orthorhombic lanthanum copper silicide LaCu3Si in Cmcm, No. 63 by r2SCAN => number of electrons in occupied 3p states per Si atom 3.4, Si 3p-band center vs. E_F (occupied states) -2.77 eV